Calculated properties

Within r2SCAN+D4, Ra5Hg3Sb in Cmmm (no spin) is found to have a formation enthalpy of -0.6 eV atom⁻¹.

Within DD-r2SCANH with spin-orbit coupling, La₂AgPO₂ in P3m1 is found to have a bandgap difference (lowest direct − fundamental, DD-r2SCANH) of 0.03 eV.

Within r²SCAN, Rb₃Bi₂ScO₆ in P3̄m1 is found to have a ρ of 5.75 g/cc, a signed distance to the hull of all other phases (positive above) of 48 meV per atom and a cohesive energy of 4.24 eV atom⁻¹.

CsTbS₂ in P6₃/mmc was studied in r2SCAN+rVV10, where its bulk modulus B0 equals 48 GPa.